Computed values

Q: What does r²SCAN + one-dimensional multiphonon theory with HSE06 coupling give for As on Si's site next to C on Si's site in diamond cubic Si [Fd-3m] (net spin 0 μB at charge +1 and 1 μB at charge 0) (remark: the pair isn't bound at some charges; from an extrapolated curve; near or past the s-wave limit, so it only shows fast capture; such values missed their lab check badly, and real capture can be far faster)?
A: The direct multiphonon capture cross-section at 300 K (electron capture at charge +1) is 2.9e-13 cm².